- gaseous B(OMe)2, name: dimethoxoboron: ωB97X-D3(BJ) Hirshfeld charge on B 0.17 e, net Hirshfeld charge per methoxo group -0.09 e, B Hirshfeld spin population 0.73, spin population on each methoxido ligand from Hirshfeld analysis 0.14
- 3-layer stack of H-MoTe2 in AbA BcB CbC stacking, anion positions in capital letters, lowest atomic plane first: r2SCAN+rVV10 (remark: not checked against measurements) V_2 − V_1 (mean electrostatic potential at each layer's atoms, layers numbered from the bottom) -43.2 mV, interlayer charge transfer (electrons moving from layer 1 up to layer 2) 1.44 ×10¹² cm⁻², V_3 − V_2 (mean electrostatic potential at each layer's atoms, layers numbered from the bottom) -7.7 mV, interlayer charge transfer (electrons moving from layer 2 up to layer 3) 0.11 ×10¹² cm⁻²
- fcc Cu Σ11 (113)[1-10] symmetric tilt grain boundary containing W solute, replacing the most tightly squeezed copper atom, one solute atom for every 0.85 nm²: r2SCAN meta-GGA (remark: this method missed its lab check) segregation energy from substitutional solution in bulk copper (negative when the solute is bound) -0.07 eV
- beta-Ga2O3 (C2/m), interstitial C, charge 0, at a 3-fold site of O, C1 symmetry, atom: the defect's C, with 1 O and 2 Ga as neighbours: r2SCAN meta-GGA largest wavenumber from the one-atom partial Hessian (rest of the lattice frozen) 1190 cm^-1, second-highest vibrational wavenumber from the single-atom partial Hessian (all other atoms frozen) 843 cm^-1, Einstein wavenumber along the softest principal axis (all other atoms fixed) 419 cm^-1
- gas-phase reaction MoOBr4 + NH3 → MoOBr3(NH2) + HBr: transition-state theory on ωB97M-V (remark: not checked against measurements; the program warned about an electronic state; the barrier from the reactants' complex may be much higher) log10 of the effective first-order rate constant in s⁻¹ for 100 Pa of coreactant at 200 °C -3.4, log10 of the effective first-order rate constant in s⁻¹ for 100 Pa of coreactant at 300 °C -2.4, log10 of the effective first-order rate constant in s⁻¹ for 100 Pa of coreactant at 400 °C -1.7
- interstitial hydrogen in amorphous indium gallium zinc oxide (In:Ga:Zn = 2:3:1), q = -1, d(H–In) = 1.74 Å, d_min(H···O) = 2.54 Å: r2SCAN meta-GGA (remark: a learned potential made the glass; this method's wavenumbers just missed their lab check) ω_max of H (harmonic) 1667 cm^-1, Bader charge of the hydrogen atom -0.37 e
- Si0.75Ge0.25(110)/SiO2 heterostructure with the Si0.75Ge0.25 epitaxially strained to Si, Si atom (bonded to 3 O at 1.63 to 1.64 Å and 1 Si at 2.38 Å; 1.4 Å from the defect's centre; 5.4 Å into the amorphous SiO2 from the interface) at an O vacancy (charge 0; 4.7 Å into the amorphous SiO2 from the interface) in a stack: HSE06 ΔSCF (remark: atoms' shifts narrowly missed their lab check; one small model of the interface; the frozen core made Si's shifts 12% too large in test molecules) Si 2p binding energy shift with respect to the same atom without the defect -0.72 eV
- gas-phase ligand exchange Cu(Me-amd) + BH3 → CuH + BH2N(C(CH3)(NCH3))(CH3), Me-amd: N,N'-dimethylacetamidinate: transition-state theory with Eckart tunneling on ωB97M-V//ωB97X-D3(BJ) (remark: not checked against measurements; in ωB97M-V at 300 °C it's limited by collisions, so only an upper bound; overstated, as the saddle lies below the reactants; the pair may be trapped as a complex) common logarithm of the limiting high-pressure reaction probability per collision at 100 °C 0.0, common logarithm of the limiting high-pressure reaction probability per collision at 200 °C 0.0, common logarithm of the limiting high-pressure reaction probability per collision at 300 °C 0.0, common logarithm of the limiting high-pressure reaction probability per collision at 400 °C 0.0
- Re2C (P63/mmc), geometry optimized at the r²SCAN level: r2SCAN+SOC + Boltzmann transport with a constant mean free path (remark: not checked against measurements) transverse orbital magnetoresistance Δρ/ρ at Bλ = 100 T nm (averaged over three axes) 0.14 %, transverse orbital magnetoresistance Δρ/ρ at Bλ = 1000 T nm (averaged over three axes) 7.9 %, orbital magnetoresistance with field parallel to current (average of three axes, B times mean free path = 100 T nm) 0.041 %, orbital magnetoresistance with field parallel to current (average of three axes, B times mean free path = 1000 T nm) 2.6 %
- N-doped amorphous In-Zn-O (one N_O, In:Zn = 1:1), site-averaged: DD-PBE0 (remark: a learned potential made the glass; not checked against measurements, and a related check on crystals missed) (+/-) charge transition level below the CBM 0.78 eV, (+/-) charge transition level above the VBM 1.86 eV
- zinc-blende SiGe (F-43m), C on Si's site next to a vacancy of Si, an ordered alloy, net spin 1 μB at charge -1 and 0 μB at charge -2: DD-r2SCAN (remark: the spin is unsure; the same atoms are lower as another defect; a lower electronic state was found; such values missed their lab check) FWHM at 0 K of the luminescence from hole capture by a centre of charge -2 0.07 eV
- cubic rocksalt (B1) GaN with lithium and zirconium substituting 2.08% and 4.17% of the cations, respectively, zero external stress, random alloy modelled by one Ga45Zr2LiN48 SQS: r2SCAN meta-GGA (remark: the same calculation in r2SCAN+rVV10 missed its lab check) total energy relative to the wurtzite structure 826.2 meV per formula unit
- InGaZnO4 (amorphous, low density, 5.53 g/cm³), O atom (of those within 4 Å) whose 1s level changes most at an O vacancy holding one H (charge -1; with two electrons trapped on metals): LAK on r2SCAN geometries (remark: such values missed their lab check; a learned potential made the glass; some sites may ionize in a larger cell; some sites aren't minima in HSE06; some sites include a lasting rearrangement of the glass; most sites are probably less stable than at charge +1) size of the quadrupole coupling C_Q of ¹⁷O (mean over the 3 sites where it's bonded to 1 In, 1 Ga and 2 Zn) 2.51 MHz
- decomposition of surface-bound CH3CH(CH3)C(CH3)CH3 to CH3C(CH3)C(CH3)CH3* and H* on Ru/Si-terminated CsCl-type RuSi (110): rev-vdW-DF2 d(C–H) at the transition state for the bond being cleaved 1.53 Å, modulus of the imaginary harmonic frequency of the transition structure on a rigid slab 460 cm^-1, Q_ads^TS (Bader, net) 0.12 e, ΔE_ZPE‡ for the forward reaction -0.19 eV
- amorphous indium gallium zinc oxide with an atomic ratio of In:Ga:Zn = 2:1:1, O atom (of those within 4 Å) whose 1s level changes most at an O vacancy holding one H (charge -1; with two electrons trapped on metals): r2SCAN ΔSCF (remark: not checked against measurements; a learned potential made the glass; without the cell's charged background, about 0.2 eV higher per unit of positive charge; most sites may ionize in a larger cell; some sites aren't minima in HSE06; some sites include a lasting rearrangement of the glass; most sites are probably less stable than at charge +1) avg. ΔBE(O 1s) (17 sites, vs. mean O BE of the defect-free film) -0.13 eV, ΔBE(O 1s) relative to the O mean in the defect-free film (min of 17 sites) -1.00 eV, highest of 17 site-resolved oxygen 1s binding-energy shifts, with the oxygen mean in the defect-free film taken as zero 0.60 eV, O 1s core-level binding energy shift relative to the O average in the defect-free film, averaged over the 4 sites bonded to 2 In and 1 Ga 0.11 eV, O 1s core-level shift (CLS) averaged over the 3 sites with 3 In as bonded neighbours and referenced to the mean O binding energy in the defect-free film -0.79 eV
- S interstitial solute at the 70° (10 -6 -4 1)/(8 -6 -2 -9) asymmetric GB in hcp-Ru, 76 sites prescreened with a machine-learned potential, this one at rank 11 from the most stable, 0.99 solute atoms per square nanometre: r2SCAN + Landauer transport (remark: this method missed its lab check on pure metals' clean boundaries) solute contribution to the specific grain boundary resistance 0.062 fΩ m², RA product 0.822 fΩ m², ⟨R⟩ for electrons impinging from the (10 -6 -4 1) grain 53.7 %, ⟨R⟩ for electrons impinging from the (8 -6 -2 -9) grain 59.2 %, G/A (Landauer) 0.6870 ×10¹⁵ S/m²
- Si(100)-(2×1), with one H on each dimer atom, reaction Si-H* + HfCp(OMe)3 → Si-Hf(C5H5)(OMe)2* + MeOH (HfCp(OMe)3 = (cyclopentadienyl)trimethoxohafnium), 1.18 nm² cell: r2SCAN+rVV10 H–O separation at the saddle point for the bond that forms 1.08 Å, Hf–Si separation at the saddle point for the bond that forms 3.76 Å, Si–H separation at the saddle point for the bond that breaks 2.02 Å, minimum possible magnitude of the transition state's imaginary frequency 61 cm^-1
- zinc blende ZnO with Be on 41.7% of the cation sites, stress-free, one quasi-random Zn28Be20O48 cell: DFT-LDA (remark: not checked against measurements) a 4.180 Å
- PH3/α-cristobalite SiO2(101) with 4.9 F nm⁻², coverage 0.61 × 10¹⁴ cm⁻², molecular state: ωB97M-V//r2SCAN+rVV10 (remark: not checked against measurements) adsorption energy E_ads (negative = exothermic) -0.26 eV
- gaseous BCl3(NH3)⁺, doublet, cation of: amminetrichloroboron: ωB97X-D3(BJ) Hirshfeld charge on B 0.14 e, lowest Cl Hirshfeld atomic charge -0.02 e, maximum Hirshfeld partial charge among the Cl atoms 0.17 e, net charge on the ammine ligand from Hirshfeld population analysis 0.55 e, B Hirshfeld spin population 0.02, lowest Hirshfeld atomic spin density among the Cl atoms 0.00
- gas-phase dissociative electron attachment e⁻ + HfF(NMe2)2 → HfF(NMe2) + NMe2⁻: PBE0-D3(BJ)//ωB97X-D3(BJ) (remark: not checked against measurements) thermochemical threshold at 0 K 3.47 eV
- gas-phase reaction GeH3(SH) → GeH2 + H2S: r2SCAN-D4//PBE0-D3(BJ) (remark: not checked against measurements) reaction enthalpy change, ΔH_rxn (298 K) 202.8 kJ mol⁻¹
- glassy Si4O5N2, one CH4 molecule, most stable location in one simulation box, center-to-nearest-atom distance in undisturbed glass: 3.21 Å, shortest contact: H···O 2.49 Å: r2SCAN on r2SCAN+rVV10 geometries (remark: not checked against measurements; a learned potential made the glass) solution energy (relative to the free gas, negative if bound) -0.04 eV
- 180° ferroelectric domain wall lying in the (21-30) plane of wurtzite Ga0.935Sc0.065N, IDB* wall with one kink per 2.5 unit cells, moving by kink propagation, one random alloy configuration with 216 sites: r2SCAN+rVV10 (remark: not checked against measurements) domain-wall energy 339 mJ/m²
- dissociative ionization of gas-phase CH3 by electron impact to give CH2⁺ + H + 2e⁻: r2SCAN-D4//ωB97X-D3(BJ) (remark: not checked against measurements) thermochemical threshold at 0 K 15.22 eV
- Si-terminated PtSi(011) slab (axes b < a < c) carrying adsorbed CH2CHCH: rev-vdW-DF2 shortest interfacial C–Si bond, adsorbate C to surface Si 1.86 Å, maximum C–H bond distance in the adsorbate 1.11 Å, maximum C–C bond distance in the adsorbate 1.51 Å
- gaseous Sb(SiH3), name: (silyl)antimony: ωB97X-D3(BJ) interatomic distance d(Sb-Si) 2.530 Å
- orthorhombic NiSi (Pnma), nitrogen interstitial, at the global minimum of its migration energy profile: RPBE (remark: a rival form or path lies close; not checked against measurements) P_min, lowest principal value of the elastic dipole tensor P_ij (P > 0 for expansion) 6.5 eV, second-largest principal component of the elastic dipole tensor (positive if the defect expands the lattice) 8.7 eV, largest eigenvalue of the defect force-dipole tensor (positive when the defect expands the lattice) 13.5 eV
- Be-doped tetragonal (P42/nmc) Hf0.5Zr0.5O2 with Be on 9.38% of cation sites and compensating vacancies on 4.69% of O sites, zero external stress, random alloy modelled by one Zr15Hf14Be3O61 SQS: DFT-LDA (remark: the same calculation in r2SCAN+rVV10 missed its lab check; the tetragonal cell is distorted, and is tetragonal only on average) direction-averaged clamped-strain static permittivity 30.1, smallest principal component of the clamped static dielectric tensor 22.7, middle principal static relative permittivity at fixed strain 30.9, maximum principal static dielectric constant, strain-clamped 36.6
- Ru adatom on free-standing graphene with a tetravacancy (one C and its three nearest neighbours removed): HSE06+rVV10 on r2SCAN+rVV10 geometries (remark: the same calculation in r2SCAN+rVV10 missed its lab check) E_sheet + E_free atom − E_sheet+atom at the most stable site 5.36 eV, energy of the lowest-energy site referenced to the adatom on the pristine sheet -4.00 eV
- monoclinic P21/c Hf0.5Zr0.5O2 with 6.25% cation-site Y doping and 1.56% of O sites vacant for charge compensation, zero external stress, random alloy modelled by one Hf15Zr15Y2O63 SQS: r2SCAN+rVV10 mean net Bader charge of Y 2.24 e, mean net Bader charge of Hf 2.72 e, mean net Bader charge of Zr 2.68 e, mean net Bader charge of O -1.36 e
- gas-phase dissociation B(vinyl)3⁺ → B(vinyl)2⁺ + C2H3: ωB97M-V//ωB97X-D3(BJ) (remark: not checked against measurements) D(0 K) 1.82 eV